First-principles data

With rev-vdW-DF2, we obtain for Mo(CH2CHCH2)Cp(CO)2 adsorbed on Mo(321) precovered with 6.6 CO per nm² (supercell area of 1.67 nm²) (remark: an adsorbate's ring lies on the surface, and has nearly left its metal) a longest C-C bond length within the adsorbate of 1.47 Å and a longest C-O bond length within the adsorbate of 1.31 Å.